crystal & space group & method & result \\
\hline
monoclinic BiAsO3 & P21/m, no. 11 & HSE06 & calculated VBM–CBM gap 3.25 eV \\
rhombohedral cadmium gold scandium telluride Cd2AuScTe4 & R3m, no. 160 & r2SCAN & average volume per atom 34.6 Å^3/atom \\